First-principles data

Calculations on dissociative ionization of gaseous CoH₂Cl into CoH₂ + Cl⁺ + 2 e⁻ by electron impact with B2GP-PLYP-D3(BJ)//ωB97X-D3(BJ) (remark: not checked against measurements; a ground state's spin is unsure; a species has a lower, rearranged form) yield a thermodynamic threshold energy at 0 K of 15.36 eV.
Calculations on the gas-phase ion-pair formation e⁻ + Ga(C5Me5) → Ga⁺ + C5Me5⁻ + e⁻ with B2GP-PLYP-D3(BJ)//ωB97X-D3(BJ) (remark: not checked against measurements) yield a thermodynamic threshold energy at 0 K of 8.18 eV.
With ωB97M-V//ωB97X-D3(BJ), we obtain for dissociative electron capture by gaseous Si(SiH₃)Cl₂ to give Si(SiH₃)Cl + Cl⁻ (remark: not checked against measurements) a thermodynamic threshold energy at 0 K of -0.11 eV.
Calculations on the gas-phase ion-pair formation e⁻ + n-C5H12 → CH3CH2CHCH2CH3⁺ + H⁻ + e⁻ (parent molecule: pentane) with B2GP-PLYP-D3(BJ)//ωB97X-D3(BJ) (remark: not checked against measurements) yield a thermodynamic threshold energy at 0 K of 10.63 eV.
Calculations on the WO₂⁻ + Cl dissociation channel of electron attachment to an isolated WO₂Cl molecule with r²SCAN-D4//ωB97X-D3(BJ) (remark: not checked against measurements) yield a thermodynamic threshold energy at 0 K of 2.88 eV.
With r²SCAN-D4//ωB97X-D3(BJ), we obtain for the electron-induced dipolar dissociation of gaseous CrO₂F into F⁻ and CrO₂⁺ (remark: not checked against measurements; the double hybrid and the other functionals disagree) a thermodynamic threshold energy at 0 K of 11.59 eV.
With B2GP-PLYP-D3(BJ)//ωB97X-D3(BJ), we obtain for the gas-phase dissociative electron attachment e⁻ + CdCl → Cd + Cl⁻ (remark: not checked against measurements) a thermodynamic threshold energy at 0 K of -1.67 eV.
With CCSD(T)//ωB97X-D3(BJ), we obtain for the gas-phase ion-pair formation e⁻ + TiCl3(NHMe) → TiCl3⁻ + NHMe⁺ (rearranged) + e⁻ (remark: not checked against measurements; some of this molecule's thresholds have a large triples correction) a thermodynamic threshold energy at 0 K of 7.50 eV.
Calculations on the gas-phase electron-impact dissociative ionization e + Mo(CO)₅(PF₃) → Mo(CO)₅⁺ + PF₃ + 2e with ωB97M-V//ωB97X-D3(BJ) (remark: not checked against measurements; far from the other functionals) yield a thermodynamic threshold energy at 0 K of 9.45 eV.
Calculations on the gas-phase dissociative electron attachment e⁻ + Ti(NH2)2(NMe2) → Ti(NH2)2 + NMe2⁻ with PBE0-D3(BJ)//ωB97X-D3(BJ) (remark: not checked against measurements) yield a thermodynamic threshold energy at 0 K of 3.09 eV.
Calculations on the gas-phase ion-pair formation e⁻ + Ta(NtBu)(OH)2 → Ta(NtBu)(OH)⁺ + OH⁻ + e⁻ with B2GP-PLYP-D3(BJ)//ωB97X-D3(BJ) (remark: not checked against measurements) yield a thermodynamic threshold energy at 0 K of 10.25 eV.
Calculations on the gas-phase dissociative electron attachment e⁻ + ZrEt → Zr + C2H5⁻ with B2GP-PLYP-D3(BJ)//ωB97X-D3(BJ) (remark: not checked against measurements; a ground state's spin is unsure; an atom's spin-orbit lowering may be too small) yield a thermodynamic threshold energy at 0 K of 2.64 eV.
Calculations on dissociative electron capture by gaseous TiF₄ to give TiF₃ + F⁻ with PBE0-D3(BJ)//ωB97X-D3(BJ) (remark: not checked against measurements) yield a thermodynamic threshold energy at 0 K of 2.37 eV.
Calculations on the PbH₃⁻ + H dissociation channel of electron attachment to an isolated PbH₄ molecule with ωB97M-V//ωB97X-D3(BJ) (remark: not checked against measurements) yield a thermodynamic threshold energy at 0 K of 0.71 eV.
Calculations on the electron-induced dipolar dissociation of gaseous WF₃(OH) into F⁻ and WF₂(OH)⁺ with CCSD(T)//ωB97X-D3(BJ) (remark: not checked against measurements; a ground state's spin is unsure) yield a thermodynamic threshold energy at 0 K of 9.88 eV.
With B2GP-PLYP-D3(BJ)//ωB97X-D3(BJ), we obtain for the TaO⁻ + I dissociation channel of electron attachment to an isolated TaOI molecule (remark: not checked against measurements; a ground state's spin is unsure; spin-contaminated) a thermodynamic threshold energy at 0 K of 2.34 eV.